Relaxed structures from a DFT study of these cases:
- C on Ga's site with added H near the interface of Al2O3 on cation-terminated In0.5Ga0.5As(001)
- C on Ga's site near the interface of Al2O3 on cation-terminated In0.5Ga0.5As(001)

They can include metastable forms and reference structures, such as a clean host or a free molecule. Learned potentials proposed many of the starting structures, and made any amorphous part.

A periodic cell (Al58As48CGa27H3In28O98, charge -2), relaxed in r2SCAN:
263
Lattice="11.849 0 0 0 11.7451 0 0.4268 0.5867 31.418" pbc="T T T"
In 6.542 5.638 0.027
In 0.47 0.117 0.075
Ga 9.106 3.144 0.101
O 7.882 10.598 0.134
Ga 2.679 3.315 0.244
In 11.44 6.613 0.274
In 6.14 0.074 0.459
Ga 2.922 9.181 0.866
Ga 8.984 9.28 0.854
As 4.399 4.747 1.499
As 7.658 1.824 1.644
As 10.271 4.717 1.654
As 7.547 7.475 1.745
As 1.695 1.677 1.824
As 1.563 7.471 1.816
As 10.56 10.78 1.88
As 4.437 10.641 2.006
In 0.062 3.225 3.127
In 5.935 3.278 3.078
Ga 9.029 0.374 3.21
Ga 3.12 6.086 3.179
Ga 8.901 6.082 3.245
In 6.021 8.979 3.29
In 0.1 9.116 3.316
Ga 3.02 0.357 3.399
As 1.709 4.645 4.615
As 7.655 10.564 4.611
As 4.479 1.805 4.709
As 10.316 1.835 4.689
As 7.535 4.635 4.677
As 4.35 7.595 4.705
As 10.318 7.574 4.663
As 1.703 10.551 4.779
In 6.052 0.257 6.147
In 0.116 6.127 6.121
Ga 8.985 9.095 6.116
In 11.889 0.304 6.154
Ga 3.051 3.225 6.151
Ga 8.934 3.22 6.169
In 5.99 6.145 6.162
Ga 3.049 9.081 6.217
As 7.615 1.737 7.637
As 1.661 1.765 7.584
As 4.396 4.682 7.617
As 10.343 4.664 7.576
As 1.678 7.603 7.624
As 7.598 7.658 7.563
As 10.335 10.535 7.609
As 4.429 10.555 7.618
Ga 3.007 0.277 9.05
Ga 8.986 6.176 8.992
Ga 8.983 0.257 9.109
In 6.011 3.232 9.102
In 11.904 3.187 9.111
Ga 3.044 6.139 9.095
In 6.027 9.099 9.111
In 11.93 9.067 9.112
As 4.363 1.751 10.47
As 1.652 4.696 10.535
As 7.614 4.788 10.476
As 10.367 7.515 10.516
As 4.433 7.585 10.54
As 1.654 10.576 10.547
As 10.337 1.713 10.582
As 7.648 10.519 10.559
In 6.055 0.38 11.917
Ga 8.891 3.258 11.94
Ga 3.021 3.216 11.961
Ga 9.104 9.028 11.996
Ga 3.028 9.052 11.952
In 11.933 6.095 12.116
In 6.055 6.183 12.09
In 11.843 11.907 12.151
As 7.604 1.827 13.34
As 4.456 10.551 13.286
As 1.671 1.777 13.423
As 4.384 4.682 13.438
As 1.678 7.652 13.509
As 10.333 4.574 13.551
As 7.716 7.615 13.559
As 10.14 10.525 13.574
Ga 3.106 12.002 14.718
In 6.175 9.343 14.832
In 6.02 3.217 14.86
Ga 3.084 6.165 14.896
In 11.815 9.082 14.947
In 11.848 3.006 15.105
Ga 9.013 6.035 15.075
H 8.446 1.351 15.313
As 10.701 0.669 15.969
As 1.685 10.679 16.198
C 8.777 0.943 16.272
As 4.547 1.495 16.268
As 4.603 7.668 16.305
As 1.778 4.636 16.387
As 7.692 10.981 16.448
As 7.664 4.485 16.525
As 10.441 7.455 16.627
Ga 2.937 9.041 17.398
Ga 8.88 9.147 17.535
Ga 3.104 2.889 17.592
Ga 8.707 2.261 17.749
In 6.466 6.455 17.717
In 0.431 0.483 18.074
In 0.543 6.14 18.166
O 1.584 7.953 18.155
O 7.403 8.217 18.314
In 5.992 12.049 18.272
H 9.919 2.918 18.456
O 1.665 2.128 18.594
O 4.357 3.314 18.948
O 7.719 1.338 19.043
O 2.802 10.001 19.105
O 8.791 10.14 19.203
O 3.408 6.019 19.503
O 4.323 0.673 19.647
Al 1.359 8.927 19.583
O 0.746 4.651 19.735
Al 4.629 4.843 19.748
Al 7.227 9.293 19.726
O 5.694 10.182 19.716
O 6.107 5.86 19.759
O 11.516 9.339 19.831
Al 1.184 2.982 20.05
O 11.717 11.756 20.053
Al 10.24 10.657 20.168
Al 4.024 10.752 20.164
O 11.862 7.011 20.514
Al 4.385 2.248 20.572
Al 8.015 1.46 20.79
O 11.51 2.524 20.826
O 6.276 2.206 20.962
Al 3.148 6.82 20.978
O 2.312 8.326 20.965
O 2.624 2.952 21.091
O 9.605 0.519 21.163
Al 0.509 5.538 21.219
O 7.263 8.212 21.177
Al 6.243 6.726 21.328
O 4.79 4.061 21.362
Al 11.052 8.363 21.356
O 8.593 3.117 21.48
O 9.671 9.593 21.493
Al 11.46 0.872 21.665
O 3.22 10.628 21.837
Al 10.326 3.299 21.925
Al 6.725 3.709 21.91
O 2.174 5.673 21.989
O 4.599 6.953 21.982
O 7.364 11.936 21.978
O 4.312 1.238 22.207
O 11.006 4.921 22.211
O 6.971 5.459 22.347
O 1.282 0.942 22.423
Al 3.116 4.097 22.42
O 9.925 7.403 22.478
Al 8.533 8.577 22.499
O 0.377 9.08 22.545
Al 2.189 9.256 22.475
Al 5.999 1.128 22.619
Al 9.012 11.504 22.83
Al 2.902 12.118 22.844
O 10.893 11.488 23.107
O 11.039 2.347 23.255
O 6.554 2.738 23.384
Al 10.331 6.028 23.465
O 1.651 3.764 23.615
O 2.913 8.111 23.648
O 4.199 4.767 23.693
O 8.567 9.979 23.697
Al 1.083 2.084 23.806
Al 3.845 6.574 23.778
O 7.628 7.701 23.834
Al 11.843 10.246 23.839
O 8.855 1.189 23.972
Al 7.338 5.993 24.024
O 1.823 10.347 24.101
O 9.002 5.18 24.231
O 6.175 0.496 24.4
O 2.827 1.295 24.389
O 11.787 6.367 24.441
Al 7.35 1.801 24.616
Al 1.222 5.116 24.729
O 5.291 6.817 24.75
Al 10.348 1.678 24.89
Al 8.192 8.944 25.104
Al 2.428 8.987 25.109
O 12.125 1.483 25.25
Al 5.076 4.694 25.241
O 6.843 4.819 25.25
O 11.048 9.555 25.249
O 2.667 5.945 25.262
O 6.369 9.555 25.401
O 9.49 7.572 25.566
Al 8.569 4.15 25.711
Al 11.427 7.771 25.705
O 10.26 3.359 25.79
Al 3.733 1.48 25.896
Al 5.414 8.166 25.9
Al 6.102 11.239 25.858
O 4.663 3.052 25.967
O 7.846 2.539 26.087
O 1.27 8.312 26.223
O 3.751 8.769 26.235
O 9.78 0.502 26.279
O 1.062 4.312 26.314
O 4.601 11.814 26.562
O 8.61 9.706 26.701
Al 10.308 10.509 26.698
Al 0.777 1.056 26.848
O 4.565 5.376 26.917
Al 2.65 5.115 27.019
O 2.429 1.502 27.137
Al 11.447 3.664 27.09
O 11.164 6.568 27.054
Al 9.4 6.656 27.063
O 6.591 7.483 27.089
O 12.131 11.18 27.062
O 6.978 12.056 27.21
O 8.751 5.046 27.259
Al 8.488 1.284 27.37
Al 2.622 8.1 27.607
Al 4.889 3.675 27.734
O 11.577 2.071 27.876
O 1.944 6.455 27.991
Al 7.646 8.843 28.038
Al 5.624 6.341 28.138
O 3.136 3.822 28.212
O 10.841 9.46 28.212
O 4.185 7.565 28.422
O 6.072 9.717 28.446
Al 5.439 12.112 28.357
O 4.944 2.102 28.467
O 8.828 2.669 28.544
O 6.297 4.621 28.481
Al 12.132 6.206 28.451
O 8.882 7.468 28.472
Al 12.233 10.421 28.621
Al 8.041 4.223 28.724
O 11.767 4.496 28.688
O 1.981 9.532 28.694
Al 3.111 1.968 28.77
O 9.257 12.054 28.826
Al 10.583 1.413 29.233
O 3.737 11.914 29.159
Al 5.211 8.573 29.439
Al 10.009 8.481 29.462
O 8.453 9.509 29.519
O 6.209 7.125 29.75
O 11.453 7.191 29.675
O 11.77 11.774 29.72
Al 3.043 10.485 29.77
Al 8.091 11.166 29.793
O 6.537 12.035 29.831
O 1.736 2.135 29.913
Al 0.655 3.538 30.024
O 8.349 4.761 30.43
O 10.91 2.679 30.57
O 4.196 9.391 30.589
H 4.129 3.236 30.682
O 1.511 4.659 31.057
O 10.469 8.818 31.178
O 2.147 10.785 31.249

A periodic cell (Al58As48CGa27H3In28O98, charge -2), relaxed in r2SCAN:
263
Lattice="11.849 0 0 0 11.7451 0 0.4268 0.5867 31.418" pbc="T T T"
In 6.54 5.625 0.032
In 0.474 0.116 0.074
Ga 9.108 3.134 0.105
O 7.873 10.588 0.136
Ga 2.679 3.309 0.258
In 11.436 6.604 0.283
In 6.134 0.066 0.458
Ga 2.92 9.178 0.869
Ga 8.976 9.271 0.857
As 4.389 4.747 1.518
As 7.649 1.819 1.654
As 10.259 4.713 1.667
As 1.68 1.674 1.836
As 1.552 7.477 1.83
As 7.534 7.469 1.754
As 10.55 10.777 1.885
As 4.428 10.641 2.016
In 0.044 3.219 3.141
In 5.921 3.271 3.093
Ga 9.016 0.364 3.221
Ga 3.102 6.086 3.196
Ga 8.883 6.076 3.258
In 6.002 8.967 3.298
In 0.082 9.117 3.332
Ga 3.001 0.351 3.41
As 1.684 4.644 4.634
As 7.63 10.555 4.624
As 4.452 1.804 4.726
As 10.297 1.83 4.709
As 7.514 4.634 4.7
As 4.33 7.596 4.729
As 10.293 7.575 4.679
As 1.682 10.553 4.804
In 0.085 6.126 6.135
Ga 8.954 9.089 6.136
In 6.013 0.238 6.154
In 11.873 0.311 6.185
Ga 3.021 3.223 6.173
Ga 8.904 3.208 6.189
In 5.966 6.145 6.188
Ga 3.027 9.082 6.244
As 7.576 1.71 7.646
As 1.642 1.767 7.633
As 4.364 4.679 7.639
As 10.312 4.662 7.596
As 1.639 7.607 7.643
As 7.562 7.667 7.603
As 10.3 10.539 7.625
As 4.397 10.558 7.663
Ga 8.943 6.159 9.01
Ga 8.942 0.24 9.132
Ga 2.974 0.271 9.117
In 5.958 3.19 9.104
In 11.871 3.196 9.145
Ga 3.006 6.145 9.107
In 11.898 9.087 9.128
In 5.992 9.109 9.168
As 7.569 4.736 10.462
As 10.331 7.52 10.519
As 4.339 1.741 10.553
As 10.252 1.745 10.595
As 1.622 4.71 10.561
As 4.366 7.598 10.567
As 1.57 10.601 10.616
As 7.594 10.553 10.638
Ga 2.964 3.22 12.005
Ga 8.838 3.281 12.007
In 5.979 6.104 12.037
Ga 8.936 8.906 11.994
Ga 2.987 9.093 11.991
In 6.058 0.459 12.078
In 11.905 6.129 12.127
In 11.758 0.279 12.191
As 4.432 10.535 13.345
As 1.591 1.824 13.494
As 7.696 1.851 13.546
As 10.342 4.594 13.544
As 4.347 4.661 13.472
As 7.593 7.494 13.534
As 1.642 7.671 13.548
As 10.238 10.269 13.596
H 7.938 11.118 13.644
C 8.564 10.621 14.377
Ga 3.042 12.016 14.717
In 5.984 3.219 14.919
Ga 3.02 6.13 14.923
In 5.982 9.087 14.893
Ga 8.986 6.009 15.041
In 11.84 3.132 15.203
In 11.848 8.943 15.194
As 7.763 10.631 16.075
As 1.601 10.744 16.241
As 4.501 1.483 16.25
As 10.265 1.429 16.432
As 4.472 7.551 16.389
As 7.651 4.519 16.524
As 1.773 4.676 16.46
As 10.4 7.327 16.71
Ga 2.909 9.092 17.401
Ga 8.851 9.05 17.515
Ga 3.119 2.894 17.601
In 6.449 6.447 17.749
In 0.338 0.626 17.993
Ga 9.085 2.845 18.001
In 6.235 0.498 18.188
O 1.552 8.007 18.159
In 0.556 6.165 18.277
O 7.39 8.179 18.354
O 1.699 2.13 18.61
O 4.385 3.338 18.933
O 8.01 1.607 18.966
H 9.723 3.878 18.982
O 2.833 10.04 19.093
O 8.784 10.14 19.125
O 3.413 6.028 19.517
O 4.418 0.703 19.606
Al 1.389 9.005 19.583
Al 7.233 9.287 19.742
O 0.802 4.639 19.784
Al 4.634 4.85 19.765
O 6.115 5.854 19.774
O 11.529 9.33 19.833
O 5.705 10.117 19.77
O 11.727 11.748 19.963
Al 1.227 2.97 20.074
Al 10.239 10.645 20.111
Al 4.097 10.79 20.122
Al 4.447 2.248 20.546
O 11.857 6.979 20.507
Al 8.104 1.509 20.749
O 11.541 2.506 20.831
O 6.349 2.219 20.907
Al 3.165 6.844 20.987
O 2.316 8.342 20.955
O 9.653 0.509 21.13
O 2.67 2.943 21.1
O 7.298 8.192 21.186
Al 0.544 5.535 21.256
Al 6.265 6.726 21.337
Al 11.068 8.359 21.344
O 4.827 4.047 21.363
O 9.663 9.584 21.446
O 8.643 3.125 21.53
Al 11.498 0.83 21.6
O 3.238 10.65 21.809
Al 10.374 3.297 21.944
Al 6.776 3.708 21.899
O 7.425 11.95 21.925
O 2.21 5.688 22.013
O 4.621 6.955 21.985
O 4.374 1.242 22.177
O 11.043 4.921 22.238
O 1.305 0.94 22.391
Al 3.154 4.09 22.425
O 6.998 5.457 22.35
O 9.954 7.411 22.486
Al 8.554 8.572 22.493
O 0.395 9.075 22.533
Al 2.215 9.278 22.47
Al 6.058 1.117 22.581
Al 9.051 11.498 22.797
Al 2.944 12.15 22.793
O 10.93 11.474 23.062
O 11.075 2.365 23.282
O 6.588 2.723 23.36
Al 10.353 6.034 23.476
O 1.676 3.758 23.609
O 2.937 8.116 23.638
O 4.227 4.767 23.692
O 8.6 9.978 23.681
Al 1.089 2.076 23.787
Al 3.861 6.573 23.77
O 7.651 7.699 23.838
Al 11.863 10.238 23.829
O 8.898 1.172 23.959
Al 7.362 5.991 24.026
O 1.833 10.335 24.101
O 9.025 5.184 24.242
O 6.224 0.478 24.369
O 2.855 1.3 24.354
O 11.811 6.369 24.449
Al 7.39 1.789 24.59
Al 1.243 5.11 24.724
O 5.306 6.812 24.752
Al 10.374 1.681 24.893
Al 8.218 8.948 25.096
Al 2.446 8.981 25.103
O 12.151 1.461 25.243
Al 5.094 4.704 25.243
O 6.861 4.815 25.25
O 11.067 9.558 25.247
O 2.686 5.941 25.26
O 6.391 9.554 25.398
O 9.514 7.573 25.567
Al 8.587 4.146 25.712
Al 11.447 7.771 25.708
O 10.279 3.356 25.8
Al 6.123 11.243 25.839
Al 3.746 1.486 25.872
Al 5.432 8.166 25.895
O 4.673 3.058 25.964
O 7.868 2.527 26.069
O 1.289 8.311 26.225
O 3.768 8.766 26.234
O 9.8 0.502 26.284
O 1.08 4.309 26.312
O 4.622 11.824 26.537
O 8.629 9.706 26.698
Al 10.327 10.508 26.697
Al 0.794 1.05 26.845
O 4.579 5.378 26.922
Al 2.665 5.115 27.017
O 2.447 1.502 27.122
Al 11.468 3.663 27.092
O 11.18 6.569 27.06
Al 9.417 6.655 27.062
O 6.601 7.485 27.094
O 12.146 11.177 27.071
O 6.991 12.051 27.206
O 8.765 5.045 27.26
Al 8.502 1.28 27.363
Al 2.638 8.099 27.606
Al 4.901 3.674 27.731
O 11.598 2.068 27.878
O 1.959 6.453 27.993
Al 7.66 8.844 28.033
Al 5.635 6.342 28.141
O 3.148 3.82 28.213
O 10.855 9.455 28.217
Al 5.452 12.112 28.345
O 4.196 7.567 28.429
O 4.957 2.101 28.466
O 8.84 2.667 28.537
O 6.309 4.62 28.483
Al 12.148 6.206 28.456
O 8.893 7.466 28.471
O 6.087 9.718 28.455
Al 0.397 10.417 28.627
Al 8.053 4.221 28.722
O 11.784 4.495 28.691
O 1.993 9.528 28.699
Al 3.123 1.966 28.759
O 9.263 12.054 28.83
O 3.748 11.908 29.144
Al 10.591 1.411 29.228
Al 5.224 8.573 29.446
Al 10.017 8.478 29.463
O 8.466 9.508 29.517
O 11.466 7.188 29.683
O 11.775 11.771 29.726
O 6.216 7.12 29.758
Al 3.057 10.483 29.768
Al 8.094 11.164 29.791
O 6.542 12.038 29.829
O 1.751 2.131 29.913
Al 0.666 3.532 30.023
O 8.354 4.751 30.435
O 10.917 2.675 30.572
O 4.207 9.391 30.598
H 4.139 3.229 30.708
O 1.513 4.651 31.068
O 10.462 8.804 31.187
O 2.157 10.788 31.246

A periodic cell (Al58As48CGa27H3In28O98, charge -2), relaxed in r2SCAN:
263
Lattice="11.849 0 0 0 11.7451 0 0.4268 0.5867 31.418" pbc="T T T"
In 6.548 5.612 0.028
In 0.453 0.112 0.058
Ga 9.11 3.129 0.104
O 7.879 10.59 0.115
Ga 2.668 3.302 0.235
In 11.447 6.591 0.271
In 6.139 0.062 0.442
Ga 8.98 9.267 0.835
Ga 2.913 9.181 0.865
As 4.39 4.734 1.493
As 7.651 1.812 1.641
As 10.265 4.707 1.657
As 7.542 7.466 1.736
As 1.68 1.666 1.814
As 1.559 7.468 1.815
As 10.55 10.769 1.868
As 4.435 10.638 2.001
In 0.053 3.211 3.128
In 5.923 3.266 3.073
Ga 9.022 0.358 3.202
Ga 3.115 6.078 3.172
Ga 8.892 6.076 3.242
In 6.013 8.966 3.282
In 0.086 9.109 3.31
Ga 3.008 0.351 3.39
As 1.701 4.637 4.608
As 7.648 10.55 4.605
As 4.463 1.799 4.705
As 10.304 1.819 4.687
As 7.521 4.629 4.672
As 4.341 7.587 4.703
As 10.306 7.568 4.662
As 1.689 10.546 4.774
In 6.041 0.247 6.13
In 0.106 6.116 6.111
Ga 8.971 9.084 6.12
In 11.877 0.295 6.159
Ga 3.036 3.219 6.151
Ga 8.916 3.207 6.159
In 5.975 6.135 6.163
Ga 3.035 9.075 6.211
As 7.585 1.735 7.632
As 1.649 1.76 7.591
As 10.33 4.649 7.558
As 4.379 4.673 7.623
As 1.664 7.593 7.617
As 7.581 7.648 7.569
As 10.315 10.53 7.615
As 4.422 10.551 7.605
Ga 3.013 0.275 9.043
Ga 8.974 6.152 8.978
Ga 8.948 0.256 9.102
In 5.98 3.217 9.116
In 11.881 3.183 9.108
Ga 3.026 6.135 9.096
In 6.004 9.095 9.111
In 11.914 9.053 9.107
As 4.339 1.742 10.51
As 1.625 4.697 10.538
As 7.601 4.767 10.476
As 10.339 7.501 10.5
As 4.413 7.582 10.546
As 1.672 10.555 10.518
As 10.302 1.713 10.571
As 7.608 10.529 10.563
In 6.038 0.38 11.972
Ga 2.976 3.223 11.981
Ga 8.857 3.24 11.958
Ga 9.089 9.037 11.965
Ga 3.023 9.054 11.97
In 11.908 6.108 12.111
In 6.052 6.181 12.077
In 11.819 11.86 12.065
As 4.437 10.538 13.344
As 1.587 1.741 13.402
As 7.599 1.822 13.412
As 4.375 4.693 13.428
As 10.303 4.584 13.547
As 1.632 7.678 13.523
As 10.127 10.54 13.525
As 7.688 7.63 13.556
Ga 3.042 12.012 14.722
In 5.952 3.18 14.866
Ga 3.088 6.206 14.873
In 11.693 9.058 14.946
In 6.198 9.365 14.909
H 8.914 0.837 14.959
In 11.815 3.013 15.074
Ga 8.976 6.05 15.06
C 9.312 11.995 15.788
As 1.554 10.677 16.171
As 4.521 1.45 16.254
As 1.83 4.573 16.298
As 4.523 7.735 16.336
As 7.897 10.907 16.446
As 7.567 4.541 16.496
As 10.403 7.409 16.653
As 10.362 1.486 16.831
Ga 2.803 9.071 17.463
Ga 3.125 2.855 17.585
In 6.365 6.493 17.742
Ga 8.863 9.072 17.661
In 0.565 6.039 18.001
Ga 8.883 3.006 18.096
In 0.573 0.359 18.169
O 1.522 7.88 18.185
In 6.126 0.393 18.263
O 7.358 8.195 18.387
O 1.652 2.144 18.578
O 4.371 3.308 18.933
O 7.939 1.614 18.961
H 9.598 4.043 19.03
O 2.615 10.024 19.122
O 8.711 10.136 19.294
O 3.456 6.026 19.507
O 4.312 0.655 19.625
O 0.751 4.717 19.707
Al 1.206 8.722 19.686
Al 4.649 4.825 19.757
O 6.133 5.834 19.776
Al 7.131 9.291 19.785
O 11.38 9.327 19.811
O 5.553 10.029 19.81
Al 1.185 3.03 20.027
Al 3.946 10.728 20.131
O 11.741 11.728 20.105
Al 10.197 10.696 20.193
Al 4.395 2.226 20.549
O 12.009 7.167 20.601
Al 8.068 1.5 20.753
O 11.514 2.55 20.788
O 6.307 2.192 20.909
Al 3.208 6.836 20.984
O 2.399 8.352 20.98
O 2.626 2.979 21.063
O 9.635 0.553 21.157
Al 0.557 5.611 21.199
O 7.279 8.201 21.219
Al 6.269 6.713 21.342
O 4.813 4.037 21.361
Al 11.016 8.439 21.414
O 8.606 3.138 21.504
O 9.655 9.699 21.597
Al 11.471 0.908 21.678
O 3.2 10.667 21.842
Al 10.346 3.344 21.896
Al 6.741 3.696 21.893
O 7.393 11.924 21.912
O 2.214 5.686 21.977
O 4.637 6.945 22.009
O 4.333 1.264 22.187
O 11.031 4.978 22.159
O 6.996 5.442 22.349
O 1.294 0.977 22.418
Al 3.135 4.101 22.412
O 9.917 7.438 22.475
Al 8.506 8.602 22.54
O 0.395 9.157 22.528
Al 2.215 9.284 22.484
Al 6.027 1.104 22.573
Al 9.027 11.469 22.807
Al 2.918 12.159 22.821
O 11.054 2.376 23.222
O 10.903 11.535 23.156
O 6.558 2.714 23.352
Al 10.351 6.048 23.446
O 1.657 3.785 23.601
O 4.208 4.769 23.69
O 2.921 8.12 23.659
O 8.531 9.99 23.745
Al 1.1 2.107 23.803
Al 3.849 6.577 23.781
O 8.855 1.183 23.936
O 7.628 7.687 23.86
Al 11.868 10.285 23.863
Al 7.381 5.972 24.014
O 1.834 10.354 24.137
O 9.039 5.175 24.216
O 6.19 0.47 24.361
O 2.841 1.327 24.37
O 11.8 6.383 24.428
Al 7.355 1.786 24.589
Al 1.229 5.126 24.725
Al 10.357 1.646 24.841
O 5.277 6.798 24.783
Al 8.18 8.933 25.135
Al 2.433 8.988 25.124
O 12.134 1.48 25.231
Al 5.091 4.721 25.239
O 6.867 4.81 25.237
O 11.053 9.55 25.244
O 2.673 5.944 25.267
O 6.36 9.539 25.42
O 9.496 7.567 25.574
Al 8.59 4.129 25.695
Al 11.432 7.774 25.71
O 10.268 3.335 25.766
Al 6.098 11.233 25.831
Al 3.74 1.495 25.882
Al 5.409 8.151 25.923
O 4.674 3.064 25.958
O 7.849 2.521 26.067
O 1.272 8.306 26.234
O 9.782 12.228 26.248
O 1.063 4.308 26.302
O 3.751 8.766 26.256
O 4.603 11.821 26.536
O 8.612 9.691 26.723
Al 10.306 10.498 26.697
Al 0.777 1.049 26.833
O 4.574 5.373 26.929
Al 2.657 5.109 27.015
O 11.173 6.555 27.047
O 2.43 1.501 27.12
Al 11.447 3.651 27.07
Al 9.41 6.638 27.063
O 6.599 7.469 27.103
O 12.13 11.175 27.057
O 8.772 5.021 27.249
O 6.975 12.043 27.189
Al 8.493 1.26 27.337
Al 2.623 8.092 27.618
Al 4.897 3.67 27.725
O 11.578 2.061 27.861
O 1.95 6.443 27.995
Al 5.632 6.328 28.15
Al 7.654 8.818 28.054
O 3.14 3.813 28.204
O 10.85 9.442 28.208
Al 5.442 12.111 28.339
Al 12.137 6.189 28.446
O 4.189 7.557 28.433
O 4.946 2.096 28.455
O 8.858 2.641 28.53
O 6.314 4.604 28.475
O 8.892 7.443 28.478
O 6.09 9.7 28.471
Al 12.231 10.419 28.618
Al 8.058 4.198 28.713
O 11.765 4.481 28.674
O 1.979 9.527 28.698
Al 3.111 1.962 28.755
O 9.253 12.024 28.792
O 3.741 11.905 29.141
Al 10.553 1.42 29.207
Al 10.023 8.462 29.461
Al 5.215 8.56 29.453
O 8.469 9.486 29.53
O 11.46 7.171 29.674
O 11.752 11.773 29.71
O 6.21 7.107 29.76
Al 3.046 10.482 29.765
Al 8.087 11.146 29.772
O 6.542 12.035 29.812
O 1.737 2.125 29.901
Al 0.65 3.524 30.009
O 8.356 4.734 30.423
O 10.906 2.669 30.562
O 4.194 9.387 30.593
H 4.125 3.226 30.678
O 1.501 4.648 31.046
O 10.479 8.799 31.179
O 2.148 10.789 31.242
